Compound  Space group  Functional  Remark  m_h* (harmonic average over directions) [m0]
Ti2Ni2AlBi  I-42d  DFT (PBEsol)  doubtful  1.195